According to PET-OMAD-S (machine-learned potential), Ge2N4Sn [Imma] (-2% equibiaxial strain in (001)) has an E(ε) − E(0) of 10.65 meV atom⁻¹ and a mean biaxial stress (tension positive) of -7.949 GPa.